Task: estimate the r2SCAN+rVV10 result for the ligand transfer F* + SOCl2 → Cl* + SOFCl, which hands Cl to a top Zr atom (originally bonded to 5 F and 3 O) on fluorinated monoclinic ZrO2(-111), with 18.0 F per nm² (1.33 nm² cell) (remark: the saddle covers only part of the step; the saddle may be that of another motion; the starting site has a lower form; the surface is metastable, as it has a lower form).
Answer: Bader charge of the reacting Zr atom at the transition state 2.79 e, Bader charge of the reacting F atom at the transition state -0.69 e, Bader charge of the reacting S atom at the transition state 2.00 e and Bader charge of the reacting Cl atom at the transition state -0.60 e